| formula | symmetry | theory | remark | result |
|---|---|---|---|---|
| Bi7Sb | R3m | GGA-PBE | - | lattice constant a 9.127 Å; lattice constant c 12.10 Å |
| Cu2In2SSe3 | C2 | DFT-LDA | - | lattice constant a 12.67 Å; lattice constant b 5.634 Å; lattice constant c 5.645 Å; β of the conventional cell 116.4 ° |
| Ta3Nb2WC6 | P-62m | GGA-PBE | doubtful: it includes the strain energy of another functional's geometry | energy of mixing from TaNbC2 and TaWC2 in the P-6m2 structure 16.66 meV/atom |
| 3R-MoS2 | R3m | LAK | - | calculated smallest direct gap 1.748 eV |